Computed values

Calculations on an O atom (bonded to 2 Ga; to 1 In and 2 Ga without the defect; 1.55 Å from the defect) at interstitial H (charge -1; as a hydroxyl; nearest metals Ga at 2.3 Å, Zn at 2.5 Å, Ga at 2.7 Å, Ga at 2.8 Å and Zn at 3.0 Å) in a-InGaZnO4 (low density, 4.75 g/cc) with DFT (r2SCAN) (remark: such values missed their lab check; a learned potential made the glass; it may ionize in a larger cell; metals trap two of the electrons, and in HSE06 such forms are almost never as stable as charge +1; includes a lasting rearrangement of the glass) yield a ¹⁷O NMR quadrupolar coupling parameter C_Q of -5.09 MHz and an EFG asymmetry parameter η of 0.77.